{"formula": "α-quartz SiO2(0001) with 9.7 geminal silanols per nm², then modified (added HCl: 4.2 per nm²)", "case": "recoil ejection of H3O from the surface, kick along the outward normal to the group H3O as a whole, which has no covalent bonds to the surface and whose O is outermost, 1.44 nm² cell at 0 K", "xc": "r2SCAN molecular dynamics", "remark": "not checked against measurements", "outward translational energy of desorbed H3O (estimated, 7.099 eV recoil) [eV]": 0.31, "outward translational energy of desorbed H3O (estimated, 9.382 eV recoil) [eV]": 2.64}